r2SCAN on r2SCAN+rVV10 geometries gives an O atom (in C2H6HfO2; bonded to C and Hf, and to Hf of the surface) of the adsorbed product of the step O-H* + O-Hf(OMe)3* → (O)2Hf(OMe)2* + MeOH (earlier: Hf(OMe)4 monomer binds at O-H and loses OMe as MeOH) on hydroxylated m-HfO2(-111) slab with 2.3 singly coordinated and 2.3 bridge-bonded OH groups per nm² of surface (surface coverage 0.76 nm⁻²) (remark: the product may have lower forms) a ground-state QTAIM charge of O of -1.24 e, an O Bader charge (core-hole state, incl. hole charge) of -0.73 e and an adsorbate's uptake of Bader electrons in response to core ionisation (overstates the charge transfer) of 0.26.
transition-state theory with Eckart tunneling on r2SCAN-D4//ωB97X-D3(BJ) gives the gas-phase reaction MoOCl4 + Si(CH3)(OSiH3)3 → MoO(CH3)Cl3 + SiCl(OSiH3)3 (second reactant: a molecular model of a methyl; surface modeled: a low-k organosilicate) (remark: not checked against measurements) a log10 of the high-pressure-limit rate constant (cm³ molecule⁻¹ s⁻¹) at 100 °C of -41.9, a log10 of the high-pressure-limit rate constant (cm³ molecule⁻¹ s⁻¹) at 200 °C of -36.5, a log10 of the high-pressure-limit rate constant (cm³ molecule⁻¹ s⁻¹) at 300 °C of -33.0 and a log10 of the high-pressure-limit rate constant (cm³ molecule⁻¹ s⁻¹) at 400 °C of -30.5.
LAK on r2SCAN geometries predicts that the nearest metal to an H on metal at an O vacancy holding one H (charge -1; with two electrons trapped on metals) in amorphous Ga-Zn-O with Ga:Zn = 1:5 (remark: such values missed their lab check; a learned potential made the glass; some sites may ionize in a larger cell; most sites are probably less stable than at charge +1) has a ⁶⁷Zn nuclear quadrupole coupling constant C_Q (mean absolute value, 5 sites with Zn in that position) of 18.7 MHz, a smallest absolute ⁶⁷Zn NQCC (C_Q) of 5 sites with Zn in that position of 11.0 MHz, an upper end of the range of ⁶⁷Zn C_Q magnitudes across 5 sites occupied by zinc of 25.8 MHz and a ⁶⁷Zn NQCC (C_Q) magnitude scatter (1σ, N = 5 Zn sites) of 6.0 MHz.
B2GP-PLYP-D3(BJ)//ωB97X-D3(BJ) gives gaseous i-C3F7OCH3 (name: heptafluoroisopropyl methyl ether) (remark: not checked against measurements) an adiabatic electron affinity (anion is a weakly bound complex of fragments) of 0.77 eV and a negative-ion vertical detachment energy (ion made up of loosely held fragments) of 5.00 eV.
ωB97M-V/C-PCM//B3LYP-D4 predicts that the aqueous cleavage of the Si-H bond of SiH2(GeH3)-H (a cluster model of SiGe) by OH⁻ (3 further explicit waters, etchant at 1 mol/L, associative path) (remark: this method missed its lab check; in ωB97M-V/SMD it lies below a neighboring minimum, so is no barrier from that side) has a free energy of the H-transfer transition state TS3 relative to the isolated reactants at 25 °C of 54.7 kJ mol⁻¹.
HSE06 hybrid DFT predicts that a complex of Fe at the Ga position and a Ga vacancy defect in α-gallium mononitride (charge -3, spin 5/2, about C1 symmetry, nucleus: Ga with 4 N at 1.93 to 1.96 Å, 3.18 Å from the atom with the most spin) has a C_Q(⁶⁹Ga) of -8.04 MHz, an asymmetry parameter η of 0.60, a Voronoi spin population of the atom of 0.008 electrons, a s-projected spin magnetization within the atom's PAW sphere of 0.002 electrons, a spin-up minus spin-down p occupation in the atom's PAW sphere of 0.004 electrons and an atomic d spin population ρ_d (PAW sphere) of 0.003 electrons.
scalar-relativistic Hartree-Fock gives a two-atom system of uncharged Fe and Tc in free space (spin-polarized (unrestricted), lowest state found) (remark: unlike r2SCAN's) a number of spin-up minus spin-down electrons with the atoms 0.6 Å apart of 5, a number of spin-up minus spin-down electrons with the atoms 1 Å apart of 1, a number of spin-up minus spin-down electrons with the atoms 1.1 Å apart of 1, a number of spin-up minus spin-down electrons with the atoms 1.2 Å apart of 1, a number of spin-up minus spin-down electrons with the atoms 1.3 Å apart of 1 and a number of spin-up minus spin-down electrons with the atoms 1.6 Å apart of 1.
r2SCAN+rVV10 gives a freestanding ZrO2 membrane with (111) faces and 10 cation layers, derived from the polar oIII polymorph (Pca2_1) (polarized along c, with OH⁻ and H⁺ bound to the positive and negative surfaces respectively, each at a coverage of 1 per 46 Å²) (remark: not checked against measurements) a mean length of the bonds from OH to its 2 coordinating metal ions at the negative polar termination of 2.22 Å and a mean atoms-in-molecules (AIM) charge of OH shared by 2 cations on the negatively poled face of -0.71 e.
DD-PBE0 on HSE06 geometries predicts that S at the O position in alpha-quartz silicon(IV) oxide in P3_221 (charge +1, spin 1/2, about C1 symmetry, nucleus: Si with 3 O at 1.58 to 1.59 Å and 1 S at 2.17 Å, 2.17 Å from the atom with the most spin, mean of 2 alike) has a Voronoi spin population of the atom of -0.003 electrons.
scalar-relativistic ωB97M-V predicts that a two-atom system of uncharged C and Pb in free space (lowest state identified, atoms colliding head-on, vs. initial relative kinetic energy) (remark: not checked against measurements; lacks spin-orbit coupling, which matters here) has a r_min at 1 eV of 1.605 Å, a r_min at 3 eV of 1.517 Å, a r_min at 10 eV of 1.351 Å, a r_min at 30 eV of 1.146 Å and a r_min at 100 eV of 0.894 Å.
DFT (PBEsol) gives the band of the N-C stretch of CH3 bonded to N (mixed with the N-C stretch of CH2 bonded to C and N; skeletal bend at Hf bonded to three N and O; the higher in wavenumber of 2 such; 2 modes per cell) at the reacting site after the step O-H* + Hf(NEtMe)4 → O-Hf(NEtMe)3* + HNEtMe on Si(100)-(2×1) surface made up of H–Si–Si–OH dimers with all OH groups on one side of the row (simulation cell of 1.2 nm²) (remark: not checked against measurements; the product may have lower forms) an out-of-plane IR intensity per cell of 25 km/mol.
rev-vdW-DF2//r2SCAN+rVV10 predicts that tetrakis(dimethylamido)hafnium adsorbed on a full inhibitor layer of acetic acid (bound by AcOH → C2H3O2* + ½ H2; 7.6 per nm²), less one molecule per cell, on clean (0001) surface of ruthenium (supercell area of 1.57 nm²) (remark: not checked against measurements) has a molecular adsorption energy (negative if bound) of -0.51 eV.
r2SCAN-D4//ωB97X-D3(BJ) gives the gas-phase DI process e⁻ + Mo(CO)(PF3) → 2e⁻ + Mo(PF3)⁺ + CO (remark: not checked against measurements; a ground state's spin is unsure) a 0 K thermochemical threshold energy of 8.42 eV.
r2SCAN+rVV10 gives the removal of one surface atom as IrH(g) on H/Ir(111) with 7.9 H atoms nm⁻² adsorbed on the originally clean surface (cell area 0.76 nm²) (remark: not checked against measurements; an upper bound) an energy required for removal at the least strongly held site found, any ligands being taken from the surface of 8.18 eV.
rev-vdW-DF2 predicts that Mo(cyclo-CCHCHCHCH)(CH2CHCH2)(CO)2(ads) on Mo(321) has a max. Mo-C bond length (adsorbate) of 2.66 Å and a max. C-O bond length (adsorbate) of 1.40 Å.
scalar-relativistic r2SCAN predicts that a two-atom system of uncharged Br and Sr in free space (spin-polarized (unrestricted), lowest state found) has a number of spin-up minus spin-down electrons with the atoms 2.2 Å apart of 1 and a number of spin-up minus spin-down electrons with the atoms 2.4 Å apart of 1.
HSE06 on r2SCAN geometries predicts that an O atom (bonded to 3 In and 1 Ga; 3.44 Å from the defect) at an O vacancy holding one H (charge +1; as H on metal; the missing O was bonded to 1 In, 1 Ga and 1 Zn; nearest metals Zn at 2.0 Å, Ga at 2.0 Å, In at 2.5 Å, Ga at 2.7 Å and Ga at 3.1 Å) in a-InGaZnO4 (remark: such values missed their lab check; a learned potential made the glass; the sign means little, as η is near 1) has a ¹⁷O quadrupole coupling constant (C_Q) of -2.40 MHz.
rev-vdW-DF2 gives substitutional Bi on the Sn site in freestanding 1T-SnS2 monolayer (remark: a lower bound, as the guest's own compounds aren't counted; not checked against measurements) a defect formation energy in the neutral charge state, Sn-rich limit, elemental solid Bi reference of 1.31 eV and a defect formation energy in the neutral charge state, S-rich limit, elemental solid Bi reference of 0.20 eV.
rev-vdW-DF2 gives surface-bound SiH2F on (10-11)-oriented hexagonal MoSi2 with silicon termination (remark: the surface itself rearranges; a pose with a barely broken bond is lower; some starts fell apart, so it may be short-lived) a sum of net atomic Bader charges over the adsorbate of -0.34 e, a ΔΦ (after minus before adsorption) at one adsorbate per 1.07 nm² of 0.00 eV and a highest harmonic vibrational frequency of the adsorbate of 2110 cm⁻¹.
scalar-relativistic CCSD(T) predicts that a two-atom system of uncharged Li and Al in free space (lowest state identified, atoms colliding head-on, vs. initial relative kinetic energy) (remark: not checked against measurements) has a r_min at 1 eV of 1.811 Å, a r_min at 3 eV of 1.537 Å, a r_min at 10 eV of 1.147 Å, a r_min at 30 eV of 0.832 Å, a r_min at 100 eV of 0.577 Å and a r_min at 300 eV of 0.3745 Å.
r2SCAN on r2SCAN+rVV10 geometries predicts that the adsorbed product of the step RuCp2 → Ru(C5H5)* + C5H5* on bare TiN(100) surface (surface coverage 0.86 nm⁻²) (remark: the product may have lower forms) has a work function of the adsorbate-covered surface of 3.51 eV.
CCSD(T)//ωB97X-D3(BJ) gives the electron-impact fragmentation of Te(SiH3)Cl gas into the anion TeCl⁻ and the cation SiH3⁺ (remark: not checked against measurements) a 0 K thermochemical threshold energy of 8.25 eV.
r2SCAN meta-GGA gives the +2 charge state of the peroxide created when holes self-trap in amorphous 1:1:2 In-Ga-Zn oxide (in a few-Å radius around a VBM O site, initial first shell: 1 Ga at 1.82 Å and 3 Zn at 1.90, 2.03, 2.22 Å) (remark: a learned potential made the glass; not checked against measurements, and a related check on crystals missed; a single hole may be bound too weakly; one site in one model; includes a lasting rearrangement of the glass; the holes would rather be in the valence band) a U_eff of 0.11 eV.
DFT-LDA predicts that tetragonal P42/nmc ZrO2 with Ca and W substituting 6.25% and 6.25% of the cations, respectively (zero external stress, random alloy modelled by one Zr28Ca2W2O64 SQS) (remark: not checked against measurements) has a smallest pseudocubic lattice constant of 5.038 Å, an intermediate pseudocubic lattice parameter of 5.072 Å and a longest pseudocubic lattice constant of 5.110 Å.
DFT (PBEsol) predicts that S at the Mo(110)/bcc Ta(110) coincidence interface (1 solute per 0.63 nm², 9:8 surface unit cell match, twist angle 19.5°, Ta strain 1.1% and 1.1%) (remark: not checked against measurements; an idealized interface, with no sites tried inside the Ta; an atom of the conductor has entered the other material) has an E_seg at the most favorable segregation site, relative to a substitutional site in bulk Mo (negative if bound) of -2.08 eV.
r2SCAN-D4//ωB97X-D3(BJ) gives gaseous NbMe (name: methylniobium) (remark: not checked against measurements; a ground state's spin is unsure) an EA_adiab of 0.49 eV and a vertical photodetachment energy of the anion of 0.49 eV.
r2SCAN meta-GGA predicts that the N-for-O substitution in amorphous In-Zn oxide with 2 In to every 1 Zn (remark: a learned potential made the glass; not checked against measurements, and a related check on crystals missed; a single hole may be bound too weakly) has a spread (1σ) of the +1/0 defect transition level over sites of 0.44 eV, a spread (1σ) of the 0/-1 defect transition level over sites of 0.27 eV, an RMS deviation of E(+1/0) − E_V from its site average of 0.43 eV and an RMS deviation of E(0/-1) − E_V from its site average of 0.25 eV.
HISS gives substitutional N at the O site in a-InGaZnO with In:Ga:Zn = 1:2:1 (O site, bond lengths before defect formation: 1.84 Å to Ga, 1.92 Å to Zn, 2.10 Å to In, ε_F at CBM, vs. ½N2 and ½O2) (remark: a learned potential made the glass; not checked against measurements, and a related check on crystals missed; one site in one model) a charged-state formation energy (q = +1) of 6.73 eV.
RPBE + transition-state theory with r2SCAN vibrations gives Zr2Si (dizirconium silicide) in I4/mcm (0.2 at.% Si-rich) (remark: the same calculation in r2SCAN missed its lab check on diffusion in compounds; a lower path may exist) a diffusion activation energy Q of Si in the c direction at 300 °C (net atomic transport, not tracer) of 2.59 eV, a log10 of the mass-transport (non-tracer) diffusion coefficient of Si along the c axis in cm²/s at 100 °C of -37.6, a log10 of the mass-transport (non-tracer) diffusion coefficient of Si along the c axis in cm²/s at 300 °C of -25.3 and a log10 of the mass-transport (non-tracer) diffusion coefficient of Si along the c axis in cm²/s at 400 °C of -21.9.
ωB97M-V//ωB97X-D3(BJ) predicts that the gas-phase ion-pair formation e⁻ + tBuCl → CH3CClCH3⁺ + CH3⁻ + e⁻ (parent molecule: tert-butyl chloride) (remark: not checked against measurements) has a 0 K thermochemical threshold energy of 10.75 eV.
r2SCAN+rVV10 predicts that Au_Se point defect in suspended monolayer InSe (remark: not checked against measurements) has a formation energy when neutral (from fcc Au and solid Se) of 3.02 eV.
r2SCAN meta-GGA gives an In atom (neighbours O at 2.05, 2.06, 2.14, 2.23 and 2.25 Å; nearest metal Zn at 3.09 Å; 4.46 Å from the defect) at an O vacancy holding two H (charge +1; as two H on metals; the missing O was bonded to 2 In and 1 Zn; nearest metals Zn at 1.8 Å, In at 2.1 Å, In at 2.2 Å, In at 3.2 Å and In at 3.4 Å) in amorphous In-Zn-O with In:Zn = 1:1 (remark: a learned potential made the glass; the structure isn't a minimum in HSE06; this form is never the stable one in HSE06) a s-projected atomic spin population (PAW sphere) of -0.001 electrons, an on-site p spin magnetisation within the PAW radius of -0.001 electrons and a n_d↑ − n_d↓ in the atom's PAW sphere of 0.001 electrons.